DFT-PBEsol gives Ti3Pt2PdIn2Al (space group Amm2) a bulk modulus of 142 GPa.
DFT-PBEsol predicts that Ag₃AuIn₈ (space group Pm3̄m, no. 221) has a bulk modulus of 59 GPa.
BEEF-vdW predicts that AuKPRb (space group P2₁/m, no. 11) has a bulk modulus of 20 GPa.
MACE-MPA-0 (machine-learned potential) predicts that CoTiZn (space group Cmcm, no. 63) has a bulk modulus of 154 GPa.